formula  case  theory  remark  result
uncovered (111) face of copper  N atom (in CH3N; bonded to C, and to 3 Cu of the surface) of the adsorbed product of the step NMe2* → NMe* + CH3* (earlier: NMe2 is adsorbed alone), areal coverage of 1.14 per square nanometer  RPBE ΔSCF on r2SCAN+rVV10 geometries  not checked against measurements; the product may have lower forms  core-level N 1s binding-energy shift (relative to N bonded to H and 2 C in gaseous HNMe2, after adding the adsorbate-free surface's work function) -3.65 eV
self-trapped holes (a peroxide at charge +2) in amorphous In-Ga-Zn oxide (In:Ga:Zn = 2:3:1)  localized within a few Å of an O site at the valence band maximum, originally coordinated by Ga, Zn and In at 1.90, 1.96 and 2.09 Å, respectively  HISS  a learned potential made the glass; not checked against measurements, and a related check on crystals missed; a single hole may be bound too weakly; one site in one model  transition level below conduction band (+2/+1) 1.61 eV; transition level above valence band (+2/+1) 2.14 eV
gaseous PCl2(OEt)  name: dichloro(ethoxy)phosphine  binary-encounter-Bethe (BEB) theory on G0W0 levels//ωB97X-D3(BJ)  this method missed its lab check  peak total electron-impact ionization cross section 17.2 Å²
amorphous GaZnO_x (Ga/Zn = 5/1)  O atom (bonded to 2 Ga and 1 Zn; 2.91 Å from the defect) at an O vacancy with one H 2.2 Å away (charge -1; as H on metal; the missing O was bonded to 2 Ga and 1 Zn; the metals nearest to the vacant site are Ga at 1.4 Å, Ga at 1.6 Å, Zn at 2.4 Å, Ga at 2.7 Å and Zn at 3.1 Å)  LAK on r2SCAN geometries  such values missed their lab check; a learned potential made the glass; metals trap two of the electrons  quadrupole coupling C_Q of ¹⁷O 4.58 MHz